First-principles data

Compound, Case, Theory, Remark, Result
isolated slab with 6 metal-atom layers built from bulk P42/nmc ZrO₂ in the (110) orientation, "indexed on a 3.6 × 3.6 × 5.2 Å cell, with 1 H2O taken up on each face per 26 Å² cell", r2SCAN on r2SCAN+rVV10 geometries, the same calculation in r2SCAN+rVV10 missed its lab check; it may have no barrier to the lower form; only metastable, "surface energy per unit area (mean of both faces, relative to the crystal and free H2O at 0 K) 0.79 J m⁻²; binding energy per adsorbed H₂O relative to the pristine film (negative for favorable binding) -1.795 eV"
a free-standing (010) film of 6 cation layers cut from polar orthorhombic (Pca21) HfO2, "polar axis c, with 1 × (O replaced by 2 F) on each face per 26 Å² cell", HSE06 on r2SCAN+rVV10 geometries, not checked against measurements, "surface energy per unit area (mean of both faces, relative to the crystal and free HF and H2O at 0 K) 0.40 J m⁻²; E_rel w.r.t. bulk monoclinic P21/c, HF(g) and H₂O(g) at 0 K 181.6 meV per cation; E(parent bulk) − E(monoclinic P21/c bulk) 72.4 meV per cation; ΔE per O → 2 F exchange vs. the bare slab (HF in, H₂O out, negative if favorable) -2.513 eV; abs(E_vac(top face) − E_vac(bottom face)) 0.01 eV; change in ionization potential relative to the bare film (from the bulk VBM, averaged over both surfaces) 1.33 eV"
a free-standing (110) film of 8 cation layers cut from polar orthorhombic (Pca21) Hf0.5Zr0.5O2, "polar axis c, Hf and Zr in alternate planes, with 1 × (O replaced by 2 Cl) on each face per 37 Å² cell", LDA on r2SCAN+rVV10 geometries, not checked against measurements, "surface energy per unit area (mean of both faces, relative to the crystal and free HCl and H2O at 0 K) 0.64 J m⁻²; E_rel w.r.t. bulk monoclinic P21/c, HCl(g) and H₂O(g) at 0 K 228.7 meV per cation; E(parent bulk) − E(monoclinic P21/c bulk) 43.9 meV per cation; ΔE per O → 2 Cl exchange vs. the bare slab (HCl in, H₂O out, negative if favorable) -2.620 eV; abs(E_vac(top face) − E_vac(bottom face)) 0.00 eV"